polar orthorhombic (Pca21) HfO2 with Gd on 3.12% of the cation sites, Sc on 3.12% of the cation sites and compensating vacancies on 1.56% of the O sites, stress-free, one quasi-random Hf30GdScO63 cell, single domain, axis 1 the long one and 3 along the polarization as counted from fluorite / HSE06 (remark: not checked against measurements) / elastic constant C44 92 GPa / elastic constant C55 82 GPa / elastic constant C66 122 GPa
polar Pca2₁ HfO2 containing Ba on 3.12% of cation sites together with compensating O-site vacancies on 1.56% of O sites, unstressed, one Hf31BaO63 special quasi-random structure, single-domain, long axis labelled 1, positive 3 along the polarization relative to the fluorite parent phase / r2SCAN+rVV10 (remark: not checked against measurements) / elastic constant C44 95 GPa / elastic constant C55 92 GPa / elastic constant C66 127 GPa
N-doped Pca2₁ ZrO2 with N substituting on 3.12% of the anion sublattice and compensating O vacancies on 1.56% of O sites, epitaxial (111) film, 0% in-plane biaxial strain, Zr32O61N2 supercell, single domain, 1 = long axis, 3 = direction of P with fluorite as reference / LDA (remark: not checked against measurements) / elastic constant C44 81 GPa / elastic constant C55 87 GPa / elastic constant C66 119 GPa
polar o-phase of Hf0.5Zr0.5O2 (space group Pca2_1) doped with W at 12.5% of cation sites and charge-balanced by vacancies on 6.25% of cation sites, unstressed, one Zr14Hf12W4O64 special quasi-random structure, single-domain, long axis labelled 1, positive 3 along the polarization relative to the fluorite parent phase / r2SCAN (remark: not checked against measurements; the polar phase is strongly distorted) / elastic constant C44 54 GPa / elastic constant C55 37 GPa / elastic constant C66 77 GPa
polar Pca2₁ Hf0.5Zr0.5O2 containing Cd on 6.25% of cation sites together with compensating O-site vacancies on 3.12% of O sites, unstressed, one Hf15Zr15Cd2O62 special quasi-random structure, single-domain, long axis labelled 1, positive 3 along the polarization relative to the fluorite parent phase / r2SCAN (remark: not checked against measurements) / elastic constant C44 80 GPa / elastic constant C55 75 GPa / elastic constant C66 106 GPa
polar orthorhombic (Pca21) Hf0.5Zr0.5O2 with Sr on 3.12% of the cation sites and compensating vacancies on 1.56% of the O sites, (001) film at +2% biaxial strain, one quasi-random Zr16Hf15SrO63 cell, single domain, axis 1 the long one and 3 along the polarization as counted from fluorite / r2SCAN+rVV10 (remark: not checked against measurements) / elastic constant C44 83 GPa / elastic constant C55 67 GPa / elastic constant C66 98 GPa
polar Pca2₁ Hf0.5Zr0.5O2 containing Lu on 12.5% of cation sites together with compensating O-site vacancies on 3.12% of O sites, unstressed, one Hf14Zr14Lu4O62 special quasi-random structure, single-domain, long axis labelled 1, positive 3 along the polarization relative to the fluorite parent phase / LDA (remark: not checked against measurements) / elastic constant C44 68 GPa / elastic constant C55 68 GPa / elastic constant C66 97 GPa
polar Pca2₁ ZrO2 containing Gd on 6.25% of cation sites together with compensating O-site vacancies on 1.56% of O sites, (111)-oriented film, ε = +2% (biaxial), one Zr30Gd2O63 special quasirandom structure, monodomain, x1 along the long cell axis, x3 along P referenced to fluorite / PBEsol (remark: not checked against measurements) / elastic constant C44 63 GPa / elastic constant C55 49 GPa / elastic constant C66 84 GPa
polar orthorhombic (Pca21) HfO2 with Ca on 3.12% of the cation sites and Nb on 6.25% of the cation sites, stress-free, one quasi-random Hf29Nb2CaO64 cell, single domain, axis 1 the long one and 3 along the polarization as counted from fluorite / PBEsol (remark: not checked against measurements) / elastic constant C44 88 GPa / elastic constant C55 89 GPa / elastic constant C66 129 GPa
Pca2₁ Hf0.5Zr0.5O2 with 6.25% Ti on the cation sites, (111)-oriented film, ε = 0% (biaxial), one Hf15Zr15Ti2O64 special quasirandom structure, monodomain, x1 along the long cell axis, x3 along P referenced to fluorite / PBEsol (remark: not checked against measurements) / elastic constant C44 83 GPa / elastic constant C55 81 GPa / elastic constant C66 123 GPa
polar Pca2₁ HfO2 containing Sr on 3.12% of cation sites together with compensating O-site vacancies on 1.56% of O sites, (001)-oriented film, ε = +2% (biaxial), one Hf31SrO63 special quasirandom structure, monodomain, x1 along the long cell axis, x3 along P referenced to fluorite / r2SCAN (remark: not checked against measurements) / elastic constant C44 84 GPa / elastic constant C55 55 GPa / elastic constant C66 98 GPa
polar Pca2₁ ZrO2 containing Y on 6.25% of cation sites together with compensating O-site vacancies on 1.56% of O sites, (111)-oriented film, ε = -3% (biaxial), one Zr30Y2O63 special quasirandom structure, monodomain, x1 along the long cell axis, x3 along P referenced to fluorite / r2SCAN+rVV10 (remark: not checked against measurements) / elastic constant C44 79 GPa / elastic constant C55 78 GPa / elastic constant C66 116 GPa